AlH2(N(CH3)2) adsorbed on Al/Ru-terminated RuAl(110) was studied in rev-vdW-DF2, where its minimum bond length from adsorbed-species aluminum to surface ruthenium equals 2.46 Å, its shortest Al-Al bond length at the adsorbate/surface interface equals 2.91 Å, its minimum bond length from adsorbed-species hydrogen to surface ruthenium equals 1.67 Å, its d_Al–N of the adsorbed species equals 1.79 Å, its d_C–N of the adsorbed species equals 1.45 Å and its d_Al–H of the adsorbed species equals 1.98 Å.